Calculated properties

* V2WRe (Fm-3m): DFT-PBEsol ΔEf -0.25 eV/atom
* KRbVF6 (F-43m): DFT-PBE ΔEf -2.88 eV/atom
* Sr2MoTiO6 (P4/mmm): DFT (LDA) ΔEf -3.22 eV/atom
* Sc3InAl2N6 (C2): PET-OMat-S (machine-learned potential) ΔEf -1.25 eV/atom
* ordered CdS0.5Se0.5 (P3m1): PET-MAD-S 1.6 (machine-learned potential) ΔEf -0.79 eV/atom
* CaLa2Hf (P-3m1): optB88-vdW ΔEf 0.20 eV/atom
* Zr2AuCuSi4 (P-4m2): DFT-PBE (remark: doubtful: it includes the strain energy of another functional's geometry) ΔEf -0.49 eV/atom
* CuCo5S8 (F-43m): rSCAN (remark: doubtful: it includes the strain energy of another functional's geometry) ΔEf -0.51 eV/atom
* ordered InAs0.4Sb0.6 (I-4m2): DFT-PBE ΔEf -0.15 eV/atom
* ordered TiS1.5Se0.5, freestanding sheet: DFT (LDA) (remark: doubtful: it includes the strain energy of another functional's geometry) ΔEf -1.32 eV/atom
* LaBiAl2O6 (I-42m): SevenNet-l3i5 (machine-learned potential) ΔEf -2.68 eV/atom
* ordered TaSi0.75Ge0.25 (Cmmm): DFT (LDA) ΔEf -0.24 eV/atom
* Zn6S5Se (P3m1): PET-MAD-S 1.6 (machine-learned potential) ΔEf -0.99 eV/atom
* ordered Sn0.5Si0.5S2 (I-4): PET-OMAD-S (machine-learned potential) ΔEf -0.51 eV/atom
* Hf2W3N5 (R-3m): DFT (r2SCAN) (remark: doubtful: it includes the strain energy of another functional's geometry) ΔEf -0.66 eV/atom
* InSb3Se6 (R3m): PBE+D3(BJ) ΔEf -0.33 eV/atom